Calculated properties

formula & case & method & remark & binding energy (positive if bound) relative to 2 separate atoms of interstitial F 5.3 Å into the amorphous SiO2 (Fermi level at the VBM of 4H-SiC) [eV] & binding energy (positive if bound) relative to 2 separate atoms of interstitial F 5.3 Å into the amorphous SiO2 (Fermi level at mid-gap of 4H-SiC) [eV] & binding energy (positive if bound) relative to 2 separate atoms of interstitial F 5.3 Å into the amorphous SiO2 (Fermi level at the CBM of 4H-SiC) [eV] \\
\hline
O vacancy with added 2 F near the interface of nitrided SiO2 on the polar faces of 4H-SiC & 0.9 Å into nitrided a-SiO$_{2}$ from interface 1 (Si-face 4H-SiC(0001)/SiO$_{2}$) & r²SCAN & one site in one model; not checked against measurements & 7.64 & 5.04 & 2.43 \\